First-principles data

Task: estimate the HSE06 on r2SCAN geometries result for an In atom (bonded to 6 O at 2.05 to 2.50 Å) in underdense amorphous InGaZnO4 of density 5.24 g/cm³ (sample 8, generated by quenching, no defect introduced) (remark: such values missed their lab check, which had only other elements; a learned potential made the glass).
Answer: nuclear quadrupole interaction constant C_Q(¹¹⁵In) 335 MHz